DFT results

short-circuited Pt(111)/Hf0.5Zr0.5O2(111)/Pt(111) capacitor with the film in the ferroelectric Pca2_1 phase, 6 cation planes thick, ordered alloy, fcc Pt strained to fit the film, abrupt single-domain model, polarization counted from cubic fluorite, with 1/2 O removed for each outermost cation at its top interface, polarized toward the top interface / LDA on r²SCAN+rVV10 geometries (remark: the same calculation in HSE06 missed its lab check; an electrode reconstructed) / electron barrier (interface that the polarization points away from) 2.04 eV / electron barrier (interface that the polarization points toward) 1.83 eV / hole barrier (interface that the polarization points away from) 1.92 eV / hole barrier (interface that the polarization points toward) 2.14 eV